Calculated properties

| Compound | Case | Functional | Remark | Result |
|---|---|---|---|---|
| Al on Zr's site near the interface of amorphous ZrO2 on amorphous Al2O3 | 2.7 Å into the amorphous ZrO2 from interface 1, at a site bonded to 8 O | hybrid DFT (HSE06) | one site in one model; a metastable level; includes a wider rearrangement of the stack; involves a charge at which the stack's own anions bond to each other; this method missed its lab check | transition level above valence band of amorphous ZrO2 (+1/0) 1.94 eV; transition level below conduction band of amorphous ZrO2 (+1/0) 3.12 eV; transition level above valence band of amorphous Al2O3 (+1/0) 1.98 eV; transition level below conduction band of amorphous Al2O3 (+1/0) 3.46 eV |
| O interstitial near the amorphous ZrO2/amorphous SiO2 interface | interface 1, 0.4 Å into a-ZrO2, charge +2: bonded to 1 O + 1 Zr, charge -2: bonded to 1 Si + 1 Zr | hybrid DFT (HSE06) | one site in one model; includes a wider rearrangement of the stack; not converged with the cell's size; this method missed its lab check | transition level above valence band of amorphous ZrO2 (+1/0) 1.32 eV; transition level below conduction band of amorphous ZrO2 (+1/0) 3.74 eV; transition level above valence band of amorphous SiO2 (+1/0) 2.09 eV; transition level below conduction band of amorphous SiO2 (+1/0) 5.38 eV; transition level above valence band of amorphous ZrO2 (0/-2) 1.34 eV; transition level below conduction band of amorphous ZrO2 (0/-2) 3.72 eV |